{"compound": "hydrolytic Si–N scission mediated by aqueous NH3 in a SiF3-N(SiH3)2 cluster representing silicon nitride", "system": "3 additional explicit waters, etchant concentration 1 mol/L, associative mechanism, alternative to the lowest-energy path located", "method": "ωB97M-V/SMD//B3LYP-D4", "remark": "this method missed its lab check; ωB97M-V's Si-N barriers are far below those from measured etch rates", "overall free-energy barrier ΔG‡ (25 °C, largest climb from the reactants or any earlier minimum) [kJ mol⁻¹]": 58.1}
{"compound": "first transition state in the aqueous cleavage of the Si-N bond of SiH(NH2)2-NHSiH3 (a cluster model of hydrogen-rich nitride or polysilazane) by OH⁻", "system": "3 further explicit waters, etchant at 1 mol/L, associative path; at this point: Si-O forms", "method": "B3LYP-D4/C-PCM", "distance between the central Si and the leaving N [Å]": 1.734, "magnitude of the unstable-mode frequency [1/cm]": 113, "Si-O distance (forming bond) [Å]": 2.528, "angle between the forming bond and the leaving-group bond [°]": 81}
{"compound": "clean W(110) single-crystal surface", "system": "ordered monolayer of the phosphonic acid C10H6F17O3P (R-PO(OH)2 → RPO3H* + ½ H2, R = 1H,1H,2H,2H-perfluorodecyl)", "method": "rev-vdW-DF2", "remark": "this kind of calculation missed its lab check", "packing density with the lowest energy per molecule among 2.36, 2.83 and 3.54 [molecules/nm²]": 3.54}
{"compound": "clean (0001) facet of Ru", "system": "reaction Ru(cymene)(chd) → C16H21Ru* + H* (by C-H scission; Ru(cymene)(chd) = (1,3-cyclohexadiene)(p-cymene)ruthenium), surface cell area 1.01 nm²", "method": "RPBE//r2SCAN+rVV10", "remark": "not checked against measurements", "ΔEr for forming the adsorbed products from the non-interacting reactants [eV]": 0.65}
{"compound": "ferroelectric orthorhombic hafnium(IV) oxide", "system": "hydrogen interstitial defect next to a hydrogen interstitial defect, lowest-energy configuration for each charge state", "method": "hybrid DFT (HSE06)", "remark": "not checked against measurements", "ΔE^f (q = 0, hydrostatic, ΔV/V0 = -1.5%) [meV]": 112, "ΔE^f (q = 0, hydrostatic, ΔV/V0 = +1.5%) [meV]": -106, "formation enthalpy change of the defect in charge state 0 with -2% equibiaxial strain in the (001) plane [meV]": 241, "formation enthalpy change of the defect in charge state 0 with +2% equibiaxial strain in the (001) plane [meV]": -248, "formation energy relative to the unstrained crystal at -1% strain under [100] uniaxial stress, defect charge 0 [meV]": 33, "formation energy relative to the unstrained crystal at +1% strain under [100] uniaxial stress, defect charge 0 [meV]": -36}
{"compound": "CaNiGeH", "space_group": "No. 129", "system": "geometry optimized at the r²SCAN level", "method": "r2SCAN + spin-orbit coupling + Boltzmann transport with a constant mean free path", "remark": "the same calculation in r2SCAN missed its lab check; so anisotropic that a polycrystal's value can lie far from the mean", "1/(e·abs(mean RH)) at 295 K [×10²² cm⁻³]": 2.07, "carrier Hall mobility normalised to a mean free path of 1 nm at 295 K [cm² V⁻¹ s⁻¹]": 1.94}
{"compound": "the reaction Al(EtCp)I* → AlI* + (EtCp)* on Al/Ir-terminated IrAl(110)", "method": "harmonic transition-state theory on rev-vdW-DF2", "remark": "this method missed its lab check on barriers", "lg(k_fwd/s⁻¹) at 200 °C": 10.4, "lg(k_fwd/s⁻¹) at 300 °C": 10.9, "lg(k_fwd/s⁻¹) at 400 °C": 11.3, "log10 of the reverse reaction rate per site in s⁻¹ at unit coverages and 300 °C": 10.9}
{"compound": "dissociation of adsorbed HCl into adsorbed Cl and H on Rh(111) with 6.0 preadsorbed N atoms per nm²", "system": "supercell area of 1.01 nm²", "method": "rev-vdW-DF2", "remark": "not checked against measurements; the layer rearranges into a lower form than its reference; the layer has a lower arrangement that the search missed", "reaction energy for separately adsorbed reactants and products [eV]": -0.62}